Calculated properties

SevenNet-l3i5 (machine-learned potential) gives InCu$_{3}$O$_{2}$ in #72 (remark: doubtful: it relaxed to a cell whose proportions differ from the given one's by over 8%) an isotropic shear modulus μ (Hill approximation) of 10.36 GPa, a VRH Young's modulus of 29.71 GPa and a polycrystalline Poisson's ratio ν (Hill average) of 0.434.